{"compound": "reaction Ir(MeCp)(cod)* → Ir(cod)* + (MeCp)* on Ir(100)", "system": "cod: 1,5-cyclooctadiene", "method": "rev-vdW-DF2", "remark": "this method missed its lab check; the path may rise further; only an estimate, as no saddle converged", "activation energy from the adsorbed reactant [eV]": 0.15, "saddle-point energy with respect to the gaseous reactant [eV]": -1.55}
{"compound": "CH₃CH₂OH* dissociation to CH₂CH₂OH* and H* on Rh(111) with 1.9 preadsorbed methylcyclopentadienyl groups per nm²", "system": "in-plane cell area 1.57 nm²", "method": "rev-vdW-DF2", "remark": "this method missed its lab check on clean surfaces' barriers", "activation energy from the adsorbed reactant [eV]": 0.73, "Ea,rev (from separately adsorbed products) [eV]": 0.72}
{"compound": "bond-breaking step CH₃CH(CH₃)OH* → CH₃CH(CH₃)O* + H* on iodine-precovered molybdenum (110), 5.3 I nm⁻²", "system": "in-plane cell area 1.12 nm²", "method": "r2SCAN+rVV10//rev-vdW-DF2", "remark": "the same calculation in rev-vdW-DF2 missed its lab check on clean surfaces' barriers", "activation energy from the adsorbed reactant [eV]": 0.50, "change in transition-state energy from the clean surface, with both energies relative to the gas [eV]": 0.51}
{"compound": "reaction Co(Me-amd)2* → Co(CH3NC(CH2)NCH3)(Me-amd)* + H* on Si-terminated CoSi2(111) precovered with 2.0 Me-amd per nm²", "system": "1.49 nm² cell, Me-amd: N,N'-dimethylacetamidinate", "method": "rev-vdW-DF2", "remark": "this method missed its lab check on clean surfaces' barriers; the layer rearranges into a higher form than its reference, and a lower one may exist", "activation energy from the adsorbed reactant [eV]": 0.61, "saddle-point energy with respect to the gaseous reactant [eV]": -1.84, "change in transition-state energy from the clean surface, with both energies relative to the gas [eV]": 1.58}
{"compound": "reaction Ni(CH2CHCH2)(Cp)* → Ni(CH2CHCH)(Cp)* + H* on Ni/Si-terminated NiSi(111) precovered with 1.7 CH2CHCH2 per nm²", "system": "in-plane cell area 1.16 nm²", "method": "r2SCAN+rVV10//rev-vdW-DF2", "remark": "the same calculation in rev-vdW-DF2 missed its lab check on clean surfaces' barriers", "activation energy from the adsorbed reactant [eV]": 1.13, "saddle-point energy with respect to the gaseous reactant [eV]": -0.90}
{"compound": "*PtF₄ → *PtF₃ + *F over Pt(111)", "method": "RPBE//rev-vdW-DF2", "activation energy from the adsorbed reactant [eV]": 0.68}
{"compound": "reaction SiH3Cl* → SiH3* + Cl* on Si-terminated C54-TiSi2(111) precovered with 3.9 (Cp) per nm²", "system": "in-plane cell area 1.82 nm²", "method": "RPBE//rev-vdW-DF2", "remark": "the layer has a lower arrangement that the search missed; the surface itself rearranges; DFT didn't follow the whole path; the reactant is unbound in this method, so this means little", "activation energy from the adsorbed reactant [eV]": 1.52}
{"compound": "the reaction CCHCHCC* → CHCHC* + C2* on Al-terminated D023-ZrAl3(110)", "method": "r2SCAN+rVV10//rev-vdW-DF2", "remark": "the same calculation in rev-vdW-DF2 missed its lab check", "activation energy from the adsorbed reactant [eV]": 1.63}
{"compound": "reaction Ru(CH2CHCHCH2)(PhEt)* → Ru(CH2CHCHCH2)* + PhEt* on Ru(0001) precovered with 3.8 NH per nm²", "system": "1.59 nm² cell, PhEt: ethylbenzene", "method": "optB88-vdW//rev-vdW-DF2", "remark": "the same calculation in rev-vdW-DF2 missed its lab check on clean surfaces' barriers; a bond is so stretched that an adsorbate may be little more than its pieces", "activation energy from the adsorbed reactant [eV]": 0.25}
{"compound": "decomposition of adsorbed Hf(HCl)(NH)Cl₂ to adsorbed Hf(NH)Cl₂ and adsorbed HCl on Hf/N-terminated HfN(100)", "method": "rev-vdW-DF2", "remark": "this method missed its lab check; freeing the products takes more than this barrier; a reactant or product has no intact minimum; further bonds break past the saddle", "activation energy from the adsorbed reactant [eV]": 0.14}
{"compound": "the reaction PH3* → PH2* + H* on Al-terminated Ni2Al3(10-11)", "method": "RPBE//rev-vdW-DF2", "activation energy from the adsorbed reactant [eV]": 0.36, "saddle-point energy with respect to the gaseous reactant [eV]": 0.00}
{"compound": "Ti(CH₃)Cl₃* → Ti(CH₃)Cl₂* + Cl* on Si/Ti-terminated Ti₅Si₃(0001)", "method": "optB88-vdW//rev-vdW-DF2", "remark": "the same calculation in rev-vdW-DF2 missed its lab check; the program warned about an electronic state; it probably has a faster way to split", "activation energy from the adsorbed reactant [eV]": 0.13, "saddle-point energy with respect to the gaseous reactant [eV]": -2.70}
{"compound": "loss of Cl from Al(N(CH₃)₂)3Cl* to form Al(N(CH₃)₂)3* + Cl* on the RuAl(110) facet with a mixed aluminum–ruthenium top layer", "method": "rev-vdW-DF2", "remark": "this method missed its lab check", "activation energy from the adsorbed reactant [eV]": 0.47}
{"compound": "CHNH* → CNH* + H* step on the (001) face of Al/Cu-terminated η2-CuAl, indexed with b < c < a", "method": "rev-vdW-DF2", "remark": "this method missed its lab check", "activation energy from the adsorbed reactant [eV]": 1.65}
{"compound": "elementary step Al(CH₃CH(CH₂)CH₃)3(ads) → Al(CH₃CH(CH₂)CH₃)2(ads) + CH₃CH(CH₂)CH₃(ads) on Cl-precovered NiAl(110) (mixed Al–Ni termination, 6.1 Cl nm⁻²)", "system": "in-plane cell area 1.64 nm²", "method": "r2SCAN+rVV10//rev-vdW-DF2", "remark": "the same calculation in rev-vdW-DF2 missed its lab check on clean surfaces' barriers; the layer rearranges into a higher form than its reference, and a lower one may exist; an adsorbed state may be short-lived; it may split as it lands; the saddle has no imaginary mode on a rigid slab; the search may have missed a lower arrangement of the layer; the saddle is mainly another motion than the bond's breaking", "activation energy from the adsorbed reactant [eV]": 0.25}
{"compound": "the reaction WOF4* → WOF3* + F* on Si-terminated tetragonal WSi2(112) precovered with 12.1 O per nm²", "system": "1.24 nm² cell", "method": "rev-vdW-DF2", "remark": "this method missed its lab check on clean surfaces' barriers; the surface itself rearranges; an adsorbed state may be short-lived; it may split as it lands; the barrier may be too high, as the path starts above the reactants' lowest state; the layer rearranges into a higher form than its reference, and a lower one may exist; may include a further rebuilding of the surface; DFT didn't follow the whole path; an earlier saddle may be higher", "activation energy from the adsorbed reactant [eV]": 1.05}
{"compound": "reaction Sc(Me-amd)Cp2* → Sc(cyclo[CCHCHCHCH])(Me-amd)(Cp)* + H* on Al/Sc-terminated Al3Sc(111) precovered with 6.9 H per nm²", "system": "2.03 nm² cell, Me-amd: N,N'-dimethylacetamidinate", "method": "rev-vdW-DF2", "remark": "this method missed its lab check on clean surfaces' barriers; the surface itself rearranges; the search may have missed a lower arrangement of the layer", "activation energy from the adsorbed reactant [eV]": 1.27, "saddle-point energy with respect to the gaseous reactant [eV]": 0.34}
{"compound": "*CH₃CH(CH₃)O → *CH₃C(CH₃)O + *H over Co(0001)", "method": "rev-vdW-DF2", "remark": "this method missed its lab check", "activation energy from the adsorbed reactant [eV]": 0.87}
{"compound": "surface reaction Co(CO)₄(ads) → Co(CO)₃(ads) + CO(ads) on Co/Si-terminated CoSi(100) with preadsorbed Si at a coverage of 13.7 nm⁻²", "system": "in-plane cell area 1.17 nm²", "method": "r2SCAN+rVV10//rev-vdW-DF2", "remark": "the same calculation in rev-vdW-DF2 missed its lab check on clean surfaces' barriers; the surface itself rearranges; the saddle has no imaginary mode on a rigid slab; the slab's lower magnetic state isn't used", "activation energy from the adsorbed reactant [eV]": 0.30}
{"compound": "reaction TiCl4* → TiCl3* + Cl* on Al-terminated γ-TiAl(110) precovered with 17.5 Al per nm²", "system": "in-plane cell area 1.37 nm²", "method": "RPBE//rev-vdW-DF2", "remark": "DFT didn't follow the whole path; the reactant is unbound in this method, so this means little", "activation energy from the adsorbed reactant [eV]": 0.13}
{"compound": "SiI₂OCH₃* decomposition to CH₃O* and SiI₂* over the Si-terminated (210) facet of HfSi (lattice parameters ordered b < c < a)", "method": "optB88-vdW//rev-vdW-DF2", "remark": "the same calculation in rev-vdW-DF2 missed its lab check", "activation energy from the adsorbed reactant [eV]": 0.63}
{"compound": "the reaction SiH4* → SiH3* + H* on Ni-terminated δ-Ni2Si(100) (axes b < a < c) precovered with 13.4 Si per nm²", "system": "1.05 nm² cell", "method": "optB88-vdW//rev-vdW-DF2", "remark": "the same calculation in rev-vdW-DF2 missed its lab check on clean surfaces' barriers; the surface itself rearranges", "activation energy from the adsorbed reactant [eV]": 0.72, "Ea,rev (from separately adsorbed products) [eV]": 1.87, "saddle-point energy with respect to the gaseous reactant [eV]": 0.38}
{"compound": "elementary step Mo(NH₃)P(PF₃)₂* → MoP(PF₃)₂* + NH₃* on the Mo/N termination of β-Mo₂N(001)", "method": "r2SCAN+rVV10//rev-vdW-DF2", "remark": "the same calculation in rev-vdW-DF2 missed its lab check", "activation energy from the adsorbed reactant [eV]": 1.11}
{"compound": "elementary step *CH₃CCH₃ → *CH₃CCH₂ + *H on tetragonal-phase MoSi₂(110) with mixed Mo/Si termination", "method": "r2SCAN+rVV10//rev-vdW-DF2", "remark": "the same calculation in rev-vdW-DF2 missed its lab check", "activation energy from the adsorbed reactant [eV]": 0.79}